Calculated properties

formula & system & functional & remark & segregation energy from an interstitial site in bulk NiAl (negative if bound) [eV] \\
\hline
O (interstitial) at a grain boundary in NiAl (CsCl prototype, asymmetric Σ75, (3 -4 0)/(2 -11 10), 52.2°) & site no. 17 of 141 in order of increasing energy from a machine-learning potential, 0.81 solutes per nm² & RPBE & not checked against measurements; counted from an added atom in the bulk, though it's lower there on a host's site; may depend on the cell's size & -1.18 \\